Simulation summary

gas-phase reaction SeH(NCO) → SeH + NCO / PBE0-D3(BJ) / r(Se-N), leaving ligand, reactant geometry: 1.833 Å / overall Wiberg-Mayer bond order between the leaving ligand and the rest of the complex: 0.87 / relaxed force constant of the bond that breaks: 291 N/m / atoms-in-molecules (AIM) charge on the leaving ligand in the reactant: -0.50 e / De (frozen fragment geometries): 270 kJ/mol
gas-phase reaction SeCl(NMe2) → SeCl + NMe2 / PBE0-D3(BJ) / r(Se-N), leaving ligand, reactant geometry: 1.777 Å / overall Wiberg-Mayer bond order between the leaving ligand and the rest of the complex: 1.09 / relaxed force constant of the bond that breaks: 354 N/m / atoms-in-molecules (AIM) charge on the leaving ligand in the reactant: -0.27 e / De (frozen fragment geometries): 259 kJ/mol
gas-phase reaction SeCl(NHMe) → SeCl + NHMe / PBE0-D3(BJ) / r(Se-N), leaving ligand, reactant geometry: 1.776 Å / overall Wiberg-Mayer bond order between the leaving ligand and the rest of the complex: 1.10 / relaxed force constant of the bond that breaks: 352 N/m / atoms-in-molecules (AIM) charge on the leaving ligand in the reactant: -0.29 e / De (frozen fragment geometries): 279 kJ/mol
gas-phase reaction SeMe(NiPr2) → SeMe + NiPr2 / PBE0-D3(BJ) / r(Se-N), leaving ligand, reactant geometry: 1.840 Å / overall Wiberg-Mayer bond order between the leaving ligand and the rest of the complex: 0.94 / relaxed force constant of the bond that breaks: 276 N/m / atoms-in-molecules (AIM) charge on the leaving ligand in the reactant: -0.34 e / De (frozen fragment geometries): 232 kJ/mol
gas-phase reaction SeCl(NEt2) → SeCl + NEt2 / PBE0-D3(BJ) / r(Se-N), leaving ligand, reactant geometry: 1.781 Å / overall Wiberg-Mayer bond order between the leaving ligand and the rest of the complex: 1.09 / relaxed force constant of the bond that breaks: 332 N/m / atoms-in-molecules (AIM) charge on the leaving ligand in the reactant: -0.27 e / De (frozen fragment geometries): 262 kJ/mol